{"compound": "LaAu2Al", "space_group": "R-3m", "method": "mBEEF", "volume [Å³/atom]": 22.3}